Simulation summary

According to optB88-vdW//rev-vdW-DF2, *NCCN → *CCN + *N over Ru(0001) (remark: not checked against measurements) has a surface reaction energy ΔE, each adsorbate in its own cell of -1.44 eV.
At the r²SCAN+rVV10//rev-vdW-DF2 level, the adsorbate reaction HI* + O* ⟶ OH* + I* on the (321) surface of molybdenum (remark: not checked against measurements) shows a surface reaction energy ΔE, each adsorbate in its own cell of -1.90 eV.
According to ωB97M-V//r²SCAN+rVV10, the reaction O-[C3H9Si]* + MoOF4 → O-MoOF3* + [C3H9Si]F at a full inhibitor layer of (dimethylamino)trimethylsilane (bound by SiMe3(NMe2) + H* → SiC3H9* + C2H7N; 2.8 per nm²) on a-SiO2 with a surface OH coverage of 4.1 per nm² (surface cell area 1.45 nm²) (remark: not checked against measurements; one patch of a glass that a learned potential made; the separated products may be too high; the slab has a lower form) has an energy of the separated products relative to the separated reactants of 0.07 eV.
At the RPBE//rev-vdW-DF2 level, the formation of SiH3* and SiH2* from SiH3SiH2* on (10-11)-oriented hexagonal MoSi2 with a terminating Si layer (remark: not checked against measurements; a bond is so stretched that an adsorbate may be little more than its pieces) shows a surface reaction energy ΔE, each adsorbate in its own cell of -0.59 eV.
At the r²SCAN+rVV10//rev-vdW-DF2 level, the elementary step IrF2* + H* → IrF* + HF* on Ir(211) (remark: this method puts whole depositions too far uphill) shows a surface reaction energy ΔE, each adsorbate in its own cell of 0.27 eV.